[DFT-PBEsol] trigonal Hf2NiCu3Ga2 in #156: density of states within about 0.2 eV of the Fermi level = 0.437 states/eV per atom, shear modulus (Hill average) = 72.24 GPa, Young's modulus (Hill average) = 187.7 GPa, elastic constant C11 = 255.2 GPa, elastic constant C12 = 121.4 GPa, elastic constant C13 = 93.22 GPa
[DFT-PBEsol] tetragonal RhAl5 in #140: density of states within about 0.4 eV of the Fermi level = 0.343 states/eV per atom